- 3C-silicon carbide, W dopant on a Si site, M_tot = 0 μ_B at q = +2, M_tot = 1 μ_B at q = +1: DD-r2SCAN (remark: from an extrapolated curve; such barriers missed their lab check, and real ones can be far lower) height of the crossing point above the initial-state minimum in the configuration coordinate diagram, electron capture at q = +2 0.92 eV
- alpha-quartz germanium dioxide, Ni interstitial defect: r2SCAN with HSE06 band edges (remark: a lower state may be missing; less sure for a partly filled d or f shell; a charge may not be stable; the host's gap may be too narrow) trap level E_t − E_v (0/-) 5.42 eV, trap depth E_c − E_t (0/-) 0.06 eV
- reaction 1/2 [Cu(Me-amd)]2(g) → Cu(s) + 1/2 HMe-amd(g) + 1/2 CH3NC(CH3)NCH2(g), HMe-amd: N,N'-dimethylacetamidine, Me-amd: N,N'-dimethylacetamidinate: optB88-vdW//rev-vdW-DF2 (remark: this method missed its lab check, putting depositions too far uphill) electronic reaction energy ΔE_r 0.14 eV, free energy change of the reaction at 200 °C, 1 bar of each gas -0.37 eV, free energy change of the reaction at 300 °C, 1 bar of each gas -0.47 eV, free energy change of the reaction at 400 °C, 1 bar of each gas -0.57 eV
- formation of MoH(OH)I4 from MoI4 and H2O by gas-phase oxidative addition: PBE0-D3(BJ) on a saddle from the learned potential OrbMol-v2 (remark: not checked against measurements; DFT didn't confirm this saddle) singlet TS electronic energy with respect to the isolated reactants 198.3 kJ mol⁻¹
- reaction of HF with Ge(OH)3–OSiH3 (model compound for oxidized SiGe) that cleaves the Ge–O linkage in aqueous solution, 2 extra explicit H2O, [etchant] = 1 M, associative pathway: B3LYP-D4/C-PCM (remark: this method missed its lab check) free energy difference at 25 °C between the two points that fix the ωB97M-V barrier (upper minus lower) 39.5 kJ mol⁻¹
- In-Ga-Zn oxide (amorphous, 1:1:2 metal atomic ratio), O atom (of a hydroxyl; neighbours Ga at 1.93 Å (which has 4 O), Zn at 2.06 Å (4 O), In at 2.31 Å (6 O); H at 0.982 Å; 0.98 Å from the defect) at interstitial H (charge +1; as a hydroxyl; nearest metals Ga at 2.4 Å, Zn at 2.5 Å, Ga at 2.7 Å, Zn at 2.8 Å and In at 2.9 Å), broadening width 1 eV, energies corrected to reproduce the experimental peak in ZnO: r2SCAN with a full core hole (remark: not checked against measurements; a learned potential made the glass) absolute height of the 1st of 2 peaks in the oxygen K-edge absorption spectrum 1.59 Mb, σ_peak (O K-edge, 2nd of 2 peaks) 1.07 Mb
- Ge(111) with 1 ML on-top Cl (one per top Ge) and 1.6 O/nm² adsorbed, periodic surface cell, 1.25 nm² in area: HSE06//r2SCAN+rVV10 (remark: a rebuilt layer, which a real surface needn't reach; r2SCAN+rVV10 missed its lab check on level shifts) E_HOMO of the slab's top half (vs. vacuum level) -6.52 eV, conduction band minimum of the slab's upper half relative to vacuum -5.36 eV
- SiH2Cl2* → SiHCl2* + H* on Si-terminated TaSi2(10-12) with 11.8 Si/nm² preadsorbed, slab area 1.53 × 10⁻¹⁴ cm² per cell: harmonic transition-state theory on RPBE//rev-vdW-DF2 log10(k_rev/s⁻¹) at 300 °C, per site at unit coverages -4.8, log10 of the reactive sticking probability at 300 °C -13.3
- the reaction Hacac* → acac* + H* on Ni/Si-terminated NiSi(010) (axes b < a < c), Hacac: acetylacetone (enol), acac: acetylacetonate: rev-vdW-DF2 r(O···H) of the scissile bond in the transition structure 1.42 Å, rigid-slab imaginary frequency at the first-order saddle point, given as a positive number 702 1/cm, net Bader charge of the adsorbate at the transition state -1.87 e, ZPE correction to the forward barrier -0.19 eV
- amorphous In-Zn oxide (In:Zn = 2:1), H atom (neighbours In at 1.81 Å (which has 4 O), In at 2.02 Å (3 O); nearest O at 2.45 and 2.69 Å) at an O vacancy with one H 2.7 Å away (charge 0; as H on metal; the missing O was bonded to 3 In; the metals nearest to the vacant site are In at 1.7 Å, Zn at 2.4 Å, In at 2.5 Å, Zn at 2.5 Å and Zn at 3.2 Å): HSE06 on r2SCAN geometries (remark: a learned potential made the glass; the structure isn't a minimum in HSE06; it may ionize in a larger cell; this form is never the stable one in HSE06) s-projected atomic spin population (PAW sphere) 0.046 electrons
- chemisorbed O atom on acac-modified Ru(10-15) (ligand density 1.8 nm⁻²), 1.69 nm² cell, acac: acetylacetonate: rev-vdW-DF2 Bader charge on the adsorbate (net) -0.83 e, ΔWF on adsorption 0.24 eV, highest unscaled harmonic adsorbate frequency ω_max 552 1/cm
- amorphous In-Ga-Zn oxide (In:Ga:Zn = 1:1:4), Zn atom (bonded to 4 O; 3.37 Å from the defect) at interstitial H (charge -1; as a hydroxyl; nearest metals Zn at 2.5 Å, Zn at 2.5 Å, Zn at 2.5 Å, Zn at 2.8 Å and Ga at 3.2 Å): r²SCAN (remark: not checked against measurements; a learned potential made the glass; it may ionize in a larger cell; metals trap two of the electrons, and in HSE06 such forms are almost never as stable as charge +1; without the cell's charged background, about 0.2 eV higher per unit of positive charge; with the core hole its sign may differ) initial-state chemical shift of the Zn 1s binding energy from its mean in the defect-free film -0.27 eV, initial-state Zn 1s core-level shift (CLS) from the same atom's binding energy in the pristine structure -0.17 eV